{"formula": "F adatom on Ru(0001) precovered with 9.8 O atoms per nm²", "case": "supercell area of 1.02 nm²", "xc": "rev-vdW-DF2", "net QTAIM charge on the adsorbate [e]": -0.56, "work function shift upon adsorption [eV]": 0.32, "largest harmonic frequency of the adsorbed species [cm-1]": 515}